MACE-MPA-0 (machine-learned potential) gives MgPdGa (Pnma) (remark: doubtful: it relaxed to a cell whose proportions differ from the given one's by over 8%; without LO-TO splitting) a highest zone-center phonon of 231 cm⁻¹. EAM (force field) gives AgCuAl₄ (P3m1) (remark: without LO-TO splitting) a highest zone-center phonon of 297 cm⁻¹.